Computed values

Within DFT-r2SCAN, rhombohedral Rh4Co (R-3m, rhombohedral) is found to have an elongation of the Wulff shape of 1, a flatness of the Wulff construction of 1.09, an average surface energy of the equilibrium crystal shape of 2.21 J/m^2, a formation energy of a 5-nanometer particle of 0.269 eV/atom and a sphericity (Wulff construction) of 0.93.
tetragonal ZnP4 (P4_12_12, tetragonal) was studied in r²SCAN+rVV10, where its elongation of the Wulff shape equals 1.09, its flatness of the Wulff construction equals 1, its percentage area of the main crystallographic form in the equilibrium habit equals 40 %, its average surface energy of the equilibrium crystal shape equals 0.80 J/m^2 and its formation energy of a 5-nanometer particle equals -0.036 eV/atom.
Sc6SeS3 (P21/m) was studied in DFT-r2SCAN, where its elongation of the Wulff shape equals 1.04, its flatness of the Wulff construction equals 1.11, its percentage area of the main crystallographic form in the equilibrium habit equals 23 %, its average surface energy of the equilibrium crystal shape equals 0.897 J/m^2, its formation energy of a 5-nanometer particle equals -1.449 eV/atom and its sphericity (Wulff construction) equals 0.92.
Within DFT-r2SCAN, GeSi2O6 (C2/c) is found to have an elongation of the Wulff shape of 1.59, a flatness of the Wulff construction of 1.93, a percentage area of the main crystallographic form in the equilibrium habit of 80 %, an average surface energy of the equilibrium crystal shape of 0.88 J/m^2 and a formation energy of a 5-nanometer particle of -2.449 eV/atom.
orthorhombic NiCu2O3 (Pmmn, orthorhombic) was studied in DFT-r2SCAN, where its elongation of the Wulff shape equals 1.03, its flatness of the Wulff construction equals 1.591, its average surface energy of the equilibrium crystal shape equals 1.00 J/m^2 and its formation energy of a 5-nanometer particle equals -0.770 eV/atom.
Within DFT-r2SCAN, Bi3O2F5 (Pnma) is found to have an elongation of the Wulff shape of 1.544, a flatness of the Wulff construction of 1.2, a percentage area of the main crystallographic form in the equilibrium habit of 39 %, an average surface energy of the equilibrium crystal shape of 0.34 J/m^2, a formation energy of a 5-nanometer particle of -2.170 eV/atom and a sphericity (Wulff construction) of 0.85.
Within DFT-r2SCAN, Ta (Im-3m) is found to have an elongation of the Wulff shape of 1, a flatness of the Wulff construction of 1, a percentage area of the main crystallographic form in the equilibrium habit of 55 %, an average surface energy of the equilibrium crystal shape of 2.66 J/m^2, a formation energy of a 5-nanometer particle of 0.372 eV/atom and a sphericity (Wulff construction) of 0.97. In experiments on Ta (Im-3m), the mean surface energy is 2.8 J/m² (bcc).
Within DFT-r2SCAN, Ta3Ni4 (I4/mmm) is found to have an elongation of the Wulff shape of 1, a flatness of the Wulff construction of 1.01, a percentage area of the main crystallographic form in the equilibrium habit of 37 %, an average surface energy of the equilibrium crystal shape of 2.67 J/m^2, a formation energy of a 5-nanometer particle of 0.018 eV/atom and a sphericity (Wulff construction) of 0.94.
Within DFT-r2SCAN, Sr3GaO (Pm-3m) is found to have an elongation of the Wulff shape of 1, a flatness of the Wulff construction of 1, an average surface energy of the equilibrium crystal shape of 0.634 J/m^2, a formation energy of a 5-nanometer particle of -1.233 eV/atom and a sphericity (Wulff construction) of 0.93.
orthorhombic Ta2ZrC3 (Immm, orthorhombic) was studied in DFT-r2SCAN, where its elongation of the Wulff shape equals 1, its flatness of the Wulff construction equals 1.01, its average surface energy of the equilibrium crystal shape equals 1.71 J/m^2, its formation energy of a 5-nanometer particle equals -0.625 eV/atom and its sphericity (Wulff construction) equals 0.81.
Rb2ZrSe3 (C2/c) was studied in r²SCAN+rVV10, where its elongation of the Wulff shape equals 1.03, its flatness of the Wulff construction equals 1.27, its percentage area of the main crystallographic form in the equilibrium habit equals 22 %, its average surface energy of the equilibrium crystal shape equals 0.33 J/m^2, its formation energy of a 5-nanometer particle equals -1.496 eV/atom and its sphericity (Wulff construction) equals 0.94.
Within DFT-r2SCAN, tetragonal Ta5Sb4 (I4/m, tetragonal) is found to have an elongation of the Wulff shape of 1.89, a flatness of the Wulff construction of 1, a percentage area of the main crystallographic form in the equilibrium habit of 68 %, an average surface energy of the equilibrium crystal shape of 0.97 J/m^2, a formation energy of a 5-nanometer particle of -0.026 eV/atom and a sphericity (Wulff construction) of 0.84.
stannite-type SnHgCu2Se4 was studied in r²SCAN+rVV10, where its elongation of the Wulff shape equals 1, its flatness of the Wulff construction equals 1.18, its percentage area of the main crystallographic form in the equilibrium habit equals 31 %, its average surface energy of the equilibrium crystal shape equals 0.498 J/m^2, its formation energy of a 5-nanometer particle equals -0.224 eV/atom and its sphericity (Wulff construction) equals 0.95.
Within r²SCAN+rVV10, KAs (P212121) is found to have an elongation of the Wulff shape of 1.71, a flatness of the Wulff construction of 1.02, a percentage area of the main crystallographic form in the equilibrium habit of 50 %, an average surface energy of the equilibrium crystal shape of 0.36 J/m^2 and a formation energy of a 5-nanometer particle of -0.499 eV/atom.
hexagonal La2O3 (P-3m1, trigonal) was studied in DFT-r2SCAN, where its elongation of the Wulff shape equals 1, its flatness of the Wulff construction equals 1.064, its percentage area of the main crystallographic form in the equilibrium habit equals 69 %, its average surface energy of the equilibrium crystal shape equals 0.79 J/m^2, its formation energy of a 5-nanometer particle equals -3.571 eV/atom and its sphericity (Wulff construction) equals 0.87.
orthorhombic TiCuNaS3 (Pnma, orthorhombic) was studied in DFT-r2SCAN, where its elongation of the Wulff shape equals 1.18, its flatness of the Wulff construction equals 1.09, its percentage area of the main crystallographic form in the equilibrium habit equals 28 %, its average surface energy of the equilibrium crystal shape equals 0.43 J/m^2, its formation energy of a 5-nanometer particle equals -1.181 eV/atom and its sphericity (Wulff construction) equals 0.93.
Within DFT-r2SCAN, CrB-type AlHf (Cmcm, orthorhombic) is found to have an elongation of the Wulff shape of 1.02, a flatness of the Wulff construction of 1.03, a percentage area of the main crystallographic form in the equilibrium habit of 40 %, an average surface energy of the equilibrium crystal shape of 1.93 J/m^2, a formation energy of a 5-nanometer particle of -0.168 eV/atom and a sphericity (Wulff construction) of 0.95.
Within DFT-r2SCAN, tetragonal AgCaF4 (I4/mcm, tetragonal) is found to have an elongation of the Wulff shape of 1.2, a flatness of the Wulff construction of 1, a percentage area of the main crystallographic form in the equilibrium habit of 75 %, an average surface energy of the equilibrium crystal shape of 0.56 J/m^2, a formation energy of a 5-nanometer particle of -2.734 eV/atom and a sphericity (Wulff construction) of 0.90.
monoclinic Bi6O5F8 (P2_1/c, monoclinic) was studied in DFT-r2SCAN, where its elongation of the Wulff shape equals 1.017, its flatness of the Wulff construction equals 1.73, its percentage area of the main crystallographic form in the equilibrium habit equals 25 %, its average surface energy of the equilibrium crystal shape equals 0.39 J/m^2 and its formation energy of a 5-nanometer particle equals -2.016 eV/atom.
Within DFT-r2SCAN, cubic Cr (Pm-3n, cubic) is found to have an elongation of the Wulff shape of 1, a flatness of the Wulff construction of 1, an average surface energy of the equilibrium crystal shape of 3.74 J/m^2, a formation energy of a 5-nanometer particle of 0.681 eV/atom and a sphericity (Wulff construction) of 0.98. As measured, Cr (Im-3m) has a mean surface energy of 2.3 J/m² (solid at melting point).
orthorhombic EuB2O4 (Pbcn, orthorhombic) was studied in DFT-r2SCAN, where its elongation of the Wulff shape equals 1.156, its flatness of the Wulff construction equals 1.86, its average surface energy of the equilibrium crystal shape equals 0.57 J/m^2, its formation energy of a 5-nanometer particle equals -2.802 eV/atom and its sphericity (Wulff construction) equals 0.82.
Within DFT-r2SCAN, monoclinic Hf3K2Se6 (C2/m, monoclinic) is found to have an elongation of the Wulff shape of 1, a flatness of the Wulff construction of 1.133, a percentage area of the main crystallographic form in the equilibrium habit of 51 %, an average surface energy of the equilibrium crystal shape of 0.32 J/m^2, a formation energy of a 5-nanometer particle of -1.483 eV/atom and a sphericity (Wulff construction) of 0.86.
orthorhombic RuTi3O8 (Immm, orthorhombic) was studied in DFT-r2SCAN, where its elongation of the Wulff shape equals 1.69, its flatness of the Wulff construction equals 1.13, its percentage area of the main crystallographic form in the equilibrium habit equals 36 %, its average surface energy of the equilibrium crystal shape equals 0.952 J/m^2, its formation energy of a 5-nanometer particle equals -2.659 eV/atom and its sphericity (Wulff construction) equals 0.85.
Within r²SCAN+rVV10, Mn2HfS6 (P-3m1) is found to have an elongation of the Wulff shape of 1, a flatness of the Wulff construction of 4.3, a percentage area of the main crystallographic form in the equilibrium habit of 48 %, an average surface energy of the equilibrium crystal shape of 0.36 J/m^2, a formation energy of a 5-nanometer particle of -1.026 eV/atom and a sphericity (Wulff construction) of 0.67.